First-principles data

Task: estimate the optB88-vdW result for Pd5TaSi (P4/mmm).
Answer: bulk modulus 183 GPa

Task: estimate the DFT (PBEsol) result for double perovskite PtZnLa2O6.
Answer: Debye characteristic temperature from elastic data 349.5 K

Q: What does DFT (PBEsol) give for Al3Ga2InP6 (P3m1) (remark: doubtful)?
A: The relative permittivity εr (electronic contribution, averaged over directions) is 9.458 and the long-wavelength index of refraction (isotropic average) is 3.075.

Task: estimate the hybrid DFT (HSE06) result for BeO (P42/mnm) (-3% uniaxial strain along [100]).
Answer: computed band-gap energy 9.28 eV
Experimentally, unstrained BeO (P63mc) has a band gap of 10.4 eV.